Simulation summary

With r²SCAN, we obtain for neutral Cu on the Ag site (CuAg) in trigonal Ag₂CuAl₉ in P3̄ (36-site supercell) a density of states within about 0.4 eV of the Fermi level of 0.350 states/eV per atom.
Calculations on a neutral Si monovacancy (VSi) (site 3 of 7) in triclinic Sn₈Si₇C in P1 (32-site supercell) with vdW-DF3-opt1 yield a density of states within about 0.4 eV of the Fermi level of 0.222 states/eV per atom.
Calculations on YScCu2Ga2 in P-3m1 with r2SCAN+SOC yield a density of states within about 0.4 eV of the Fermi level of 0.465 states/eV per atom.
Calculations on W on the Mo site (WMo) in monoclinic Nb₃MoRu in C2/c (substituted fraction x = 1/6) with GGA-PBEsol yield a density of states within about 0.4 eV of the Fermi level of 0.536 states/eV per atom.
With r²SCAN, we obtain for SrCaNi4Sn2 in P-6m2 a density of states within about 0.4 eV of the Fermi level of 0.623 states/eV per atom.
With HISS, we obtain for trigonal Ti₃VAl₂C₂ in P3̄m1 a density of states within about 0.4 eV of the Fermi level of 0.269 states/eV per atom.
Calculations on a neutral As monovacancy (VAs) (site 2 of 2) in monoclinic Y₆As₃TeS₂ in C2/m (36-site supercell) with r²SCAN yield a density of states within about 0.4 eV of the Fermi level of 0.364 states/eV per atom.
Calculations on rhombohedral BiGaSnTe in R3m with vdW-DF-cx yield a density of states within about 0.4 eV of the Fermi level of 0.113 states/eV per atom.
With r2SCAN+SOC, we obtain for Cd on the Ga site (CdGa) in cubic Ca₃GaO in Pm3̄m (substituted fraction x = 1/8) a density of states within about 0.4 eV of the Fermi level of 0.519 states/eV per atom.
With DFT-LDA, we obtain for cubic Ti₃Sn in Pm3̄m a density of states within about 0.4 eV of the Fermi level of 1.531 states/eV per atom.
Calculations on Zr on the Sc site (ZrSc) in tetragonal Sc₂MoGa₅ in I4mm (substituted fraction x = 1/8) with N12 yield a density of states within about 0.4 eV of the Fermi level of 0.450 states/eV per atom.
Calculations on neutral Cr on the Sc site (CrSc) in cubic ScWCr₄ in F4̄3m (24-site supercell) with r2SCAN+rVV10 yield a density of states within about 0.4 eV of the Fermi level of 0.724 states/eV per atom, a spin polarisation near the Fermi level of 18.29 %, a net spin moment of the cell of 3.667 μB and a largest spin moment on one atom of 2.967 μB.
With GGA-PBEsol, we obtain for a neutral Cu vacancy (site 4 of 4) in HfZrCu6 in Pmm2 (32-atom cell) a density of states within about 0.4 eV of the Fermi level of 0.514 states/eV per atom.
With r²SCAN, we obtain for a neutral Ba monovacancy (VBa) (site 1 of 2) in trigonal Ba₃LaSn₂O₉ in P3̄m1 (30-site supercell) a density of states within about 0.4 eV of the Fermi level of 0.798 states/eV per atom.
Calculations on monoclinic Sc₆TeSSe in Cm with r²SCAN yield a density of states within about 0.4 eV of the Fermi level of 0.808 states/eV per atom and an energy of mixing from Sc6Te2Se and Sc6S2Se in the C2/m structure of 9.992 meV/atom.
Calculations on neutral Sb on the Ga site (SbGa) (site 2 of 6) in rhombohedral Ga₆AlAsSb₆ in R3m (42-site supercell) with HSE yield a density of states within about 0.4 eV of the Fermi level of 0.068 states/eV per atom.
Calculations on trigonal NiAuAgIn₂ in P3m1 with GAM yield a density of states within about 0.4 eV of the Fermi level of 0.476 states/eV per atom.
With GGA-PBEsol, we obtain for Sn on the Si site (SnSi) in orthorhombic ScPdSi in Pnma (substituted fraction x = 1/8) a density of states within about 0.4 eV of the Fermi level of 0.600 states/eV per atom.
With HSE, we obtain for tetragonal Ba₂AuGa₃Al₄ in P4̄m2 a density of states within about 0.4 eV of the Fermi level of 0.281 states/eV per atom.
With r²SCAN, we obtain for cubic MgTiCu₄ in F4̄3m a density of states within about 0.4 eV of the Fermi level of 0.622 states/eV per atom.
With GGA-PBEsol, we obtain for Ga substituting for Cr in MgCrO3 in R-3 (1 in 8) a density of states within about 0.4 eV of the Fermi level of 0.466 states/eV per atom, a spin polarisation near the Fermi level of 100 %, a net spin moment of the cell of 13 μB and a largest spin moment on one atom of 1.648 μB.
Calculations on hexagonal BaIrGa₂ in P6₃/mmc with vdW-DF3-opt2 yield a density of states within about 0.4 eV of the Fermi level of 0.724 states/eV per atom.
Calculations on In on the Al site (InAl) in tetragonal PtNi₃Al₄ in I4/mmm (substituted fraction x = 1/16) with HSE yield a density of states within about 0.4 eV of the Fermi level of 0.319 states/eV per atom.
With rMS-RPBEl, we obtain for In2GeSTe2 in I4mm a density of states within about 0.4 eV of the Fermi level of 0.392 states/eV per atom.